Compound  Symmetry  System  Theory  Remark  Result  measured
gaseous BiH2  -  name: bismuth dihydride  B2GP-PLYP-D3(BJ)//ωB97X-D3(BJ)  not checked against measurements  IP_vert 8.14 eV; vertical first electron affinity 1.18 eV; EA_adiab 1.21 eV; vertical electron detachment energy of the anion 1.20 eV  -
gas-phase reaction Ba(NMe2)2 → BaH(NMe2) + MeN=CH2  -  -  transition-state theory on ωB97M(2)//PBE0-D3(BJ)  not checked against measurements; the saddle lies below the separated products  log10 of the HPL rate constant k∞ in s⁻¹ at 200 °C 0.0; log10 of the HPL rate constant k∞ in s⁻¹ at 300 °C 3.4; log10 of the HPL rate constant k∞ in s⁻¹ at 400 °C 5.4  -
a-InGaZnO₄  -  Ga atom (bonded to 4 O; 3.63 Å from the defect) at interstitial H (charge -1; as H on metal; nearest metals In at 1.7 Å, Ga at 1.9 Å, Ga at 2.9 Å, In at 3.4 Å and In at 3.5 Å)  HSE06 on r²SCAN geometries  such values missed their lab check; a learned potential made the glass; usually not the lowest form at this charge  ⁷¹Ga quadrupolar coupling constant C_Q 16.6 MHz  -
a-Si₃N₄ slab terminated by NH₂ (4.3 nm⁻²) and NH (4.3 nm⁻²)  -  MoO2Cl2 adsorbed on a full inhibitor layer of HCOOH (bound by HCOOH + NH2* → CHO2* + NH3; 4.3 per nm²), less one molecule per cell,, supercell area of 1.16 nm²  transition-state theory on rev-vdW-DF2//r²SCAN+rVV10  not checked against measurements; one patch of a glass that a learned potential made; the slab has a lower form; with estimated vibrations  Arrhenius activation energy of molecular desorption at 400 °C 0.89 eV; log10 of the first-order rate constant for molecular desorption in s⁻¹ at 250 °C 8.3; log10 of the first-order rate constant for molecular desorption in s⁻¹ at 400 °C 10.2; log10 of the first-order rate constant for molecular desorption in s⁻¹ at 550 °C 11.4  -
alpha-quartz silica  -  As-N pair (AsSi–NO), charge +1, spin 1/2, about C1 symmetry, nucleus: O with 1 Si at 1.67 Å and 1 As at 1.68 Å, 2.75 Å from the atom with the most spin  r²SCAN on HSE06 geometries  -  ¹⁷O quadrupole coupling constant -8.45 MHz; Voronoi atomic spin population ρ 0.029 electrons  -
gas-phase dipolar dissociation e⁻ + Ti(SiCl₃)Cl₃ → TiCl₃⁻ + SiCl₃⁺ + e⁻  -  -  B2GP-PLYP-D3(BJ)//ωB97X-D3(BJ)  not checked against measurements  thermochemical threshold E_th(0 K) 7.83 eV  -
baddeleyite-type hafnium oxide  -  Ru replacing Hf (RuHf), μ_tot(q = +1) = 3 μB, μ_tot(q = 0) = 2 μB  HISS  such values missed their lab check  structural relaxation energy of the q = +1 state from the atomic positions of the q = 0 state 0.86 eV; Huang–Rhys factor S for relaxation in charge state +1 from the geometry of charge state 0 17; ħΩ (charge +1, +1/0 configuration coordinate) 42 meV; structural relaxation energy of the q = 0 state from the atomic positions of the q = +1 state 0.91 eV; Huang–Rhys factor S for relaxation in charge state 0 from the geometry of charge state +1 18; ħΩ (charge 0, +1/0 configuration coordinate) 43 meV  -
molybdenum monocarbide  P6̄m2, #187  Ru diffusion via vacancies, substitutional on the C site, paired with V_C  PBEsol on r²SCAN geometries  not checked against measurements; may not be converged with the cell's size; the host rearranges differently round the pair and the lone vacancy  E_b(solute–vacancy), with E_b > 0 for attraction 1.42 eV  -
the aqueous cleavage of the Si-O bond of Si(CH3)(OH)2-OSiH3 (a cluster model of a low-k organosilicate) by water (helped by ethylenediamine)  -  3 further explicit waters, etchant at 1 mol/L, associative path  r²SCAN-D4/SMD//B3LYP-D4  this method missed its lab check  G(reactant complex) − G(separated reactants) at 25 °C -6.0 kJ mol⁻¹; ΔG‡(TS1) relative to separated reactants (Si–O formation + 2 H transfers, 25 °C) 44.2 kJ mol⁻¹; relative Gibbs energy of the intermediate adduct (25 °C, separated reactants taken as zero) 39.7 kJ mol⁻¹; Gibbs energy of the Si–O cleavage transition state (TS2) at 25 °C measured from the reactants at infinite separation 55.7 kJ mol⁻¹; Gibbs free energy of the product complex relative to the separated reactants at 25 °C -4.1 kJ mol⁻¹  -
a-InGaZnO (In:Ga:Zn = 1:3:2)  -  O atom (bonded to 2 Ga and 1 Zn at 1.83 to 1.99 Å) (the higher in coupling of 2 such), undefected host, quenched structure no. 4  HSE06 on r²SCAN geometries  such values missed their lab check; a learned potential made the glass  nuclear quadrupole coupling constant C_Q of ¹⁷O 5.49 MHz  -
the reaction CH3CHNCH3* → CH3CNCH3* + H* on Cu(111)  -  -  rev-vdW-DF2  -  length of the breaking C-H bond in the transition state 1.59 Å; absolute value of the transition-state imaginary frequency, frozen slab 965 cm^-1; net QTAIM charge on the adsorbate in the transition state -0.28 e; ΔZPE‡ (forward) -0.18 eV  -
pentatitanium trisilicide  P6₃/mcm, #193  atomic site-swapping disorder, long-range order parameter S = 0.76, with 1 fully ordered and 0 fully disordered, static lattice, directionally averaged  LDA + Kubo-Greenwood on PBEsol geometries  not checked against measurements; may be somewhat high, as the method gives the perfect crystal a resistivity too; the host has few or slow carriers, so it may be off severalfold  residual electrical resistivity 191 μΩ cm  -
isolated neutral Li–Ag atom pair  -  lowest state found, referenced to the free atoms  scalar-relativistic LDA  not checked against measurements  two-body interaction energy at 1.4 Å separation 2.952 eV; two-body interaction energy at 1.5 Å separation 1.212 eV; two-body interaction energy at 1.6 Å separation 0.014 eV; two-body interaction energy at 1.8 Å separation -1.396 eV; two-body interaction energy at 2 Å separation -2.046 eV  -
the reaction CH3CH2CH2CH3* → CH3CH2CH2CH2* + H* on Mo(110)  -  -  harmonic transition-state theory on r²SCAN+rVV10//rev-vdW-DF2  the same calculation in rev-vdW-DF2 missed its lab check on barriers  decadic logarithm of the forward rate coefficient in s⁻¹ at 200 °C 6.1; decadic logarithm of the forward rate coefficient in s⁻¹ at 300 °C 7.2; decadic logarithm of the forward rate coefficient in s⁻¹ at 400 °C 7.9; log10 of the backward rate constant in site⁻¹ s⁻¹ at 300 °C and unit coverages -0.4; log10 of the reaction probability per gas-surface collision at 300 °C -3.3  -
third intermediate in the aqueous cleavage of the Si-O bond of Si(OSiH3)2(OH)-OH (a cluster model of SiO2) by HF with H3O⁺  -  3 further explicit waters, etchant at 1 mol/L, its parts already together, associative path; at this point: adduct  B3LYP-D4/C-PCM  -  r(Si–O_leaving) 1.713 Å; length of the new Si-F bond 1.684 Å; angle subtended at the central atom by the added group and the leaving group 90 degrees  -
free-standing (110) film of 7 cation layers cut from zinc blende (F-43m) AlN  -  orientation given in the axes of a 4.4 × 4.4 × 4.4 Å cell, both faces clean  r²SCAN+rVV10  not checked against measurements  surface energy per unit area (mean of both faces) 2.75 J m-2; total energy with respect to the bulk wurtzite structure (space group P63mc) 707.0 meV per cation; energy of the crystal that it was cut from relative to the bulk wurtzite (P63mc) phase 47.6 meV per cation; magnitude of the vacuum potential step across the slab 0.00 eV  -
AlCpCl2 adsorbed on Al-terminated θ-CuAl2(001)  -  -  rev-vdW-DF2  -  change in zero-point energy upon adsorption -0.02 eV; q_ads (Bader) -1.34 e; ΔΦ (after minus before adsorption) at one adsorbate per 1.46 nm² 0.09 eV; maximum harmonic vibrational wavenumber of the adsorbate 3148 cm^-1  -
β-ZrF4(-111)  -  reaction Zr(CH3)2* + 2 F* → Zr vacancy + ZrF2(CH3)2(g) at a top Zr atom (originally bonded to 6 F), 1.80 nm² cell  RPBE//r²SCAN+rVV10  not checked against measurements  desorption energy of the volatile etch product -0.13 eV  -
gaseous RhCp(CO)(PH3)  -  -  PBE0-D3(BJ)  -  permanent dipole moment 2.52 D; highest occupied molecular orbital (HOMO) energy -5.44 eV; theoretical HOMO-LUMO separation 4.53 eV; zero point energy 316.9 kJ mol⁻¹; standard-state entropy at 298 K 419 J/(mol K); harmonic IR peak position of the most intense band 2070 cm^-1  -
alpha-gallium oxide  R3̄c, #167  -  PBEsol (partly with r²SCAN force constants) + Boltzmann transport (3- and 4-phonon and isotope scattering)  not checked against measurements  lattice thermal conductivity perpendicular to the c axis at 300 K 15.1 W m-1 K-1; κ_L ∥ c at 300 K 15.6 W m-1 K-1  Ga2O3 (β, C2/m): thermal conductivity = 0.2 W/(cm K), or 20 W/(m K)
reaction Sc(Me-amd)3(g) + 3 Al(CH3CH(CH2)CH3)3(g) → Al3Sc(s) + 9/2 CH3CH(CH3)CH3(g) + 9/2 CH3C(CH2)CH3(g) + 3 CH3CHNCH3(g) + 3 HCN(g) + 3/2 H2(g)  -  Me-amd: N,N'-dimethylacetamidinate  rev-vdW-DF2  this method missed its lab check, putting depositions too far uphill  ΔE_elec of reaction 8.06 eV; Gibbs free energy of reaction at 200 °C and 1 bar partial pressure of each gas -1.74 eV; Gibbs free energy of reaction at 300 °C and 1 bar partial pressure of each gas -3.57 eV; Gibbs free energy of reaction at 400 °C and 1 bar partial pressure of each gas -5.39 eV  -
polar Pca2₁ HfO₂ with cation-site fractions of 12.5% La and 12.5% Nb  -  zero external stress, random alloy modelled by one Hf₂₄La₄Nb₄O₆₄ SQS  PBEsol  not checked against measurements  unit-cell parameter a 5.282 Å; unit-cell parameter b 5.087 Å; unit-cell dimension along the c axis 5.115 Å  -
near-interfacial V_O in an amorphous Al₂O₃/InGa₃Zn₂O₈ bilayer, both layers amorphous  -  z = 6.5 Å into a-InGa₃Zn₂O₈ (z = 0 at interface 2), bonding neighbors: 1 Ga, 2 In, 1 Zn  r2SCAN  one site in one model; a metastable level in HSE06; the glass itself may hold the carrier; the same calculation in HSE06 missed its lab check  trap energy E_T − E_V for the +1/0 transition, with respect to the a-InGa₃Zn₂O₈ valence band 1.14 eV  -
isolated neutral He–Hf atom pair  -  lowest state found, referenced to the free atoms  scalar-relativistic ωB97M-V  not checked against measurements  two-body interaction energy at 0.35 Å separation 657.0 eV; two-body interaction energy at 0.4 Å separation 464.3 eV; two-body interaction energy at 0.45 Å separation 335.0 eV; two-body interaction energy at 0.5 Å separation 245.7 eV  -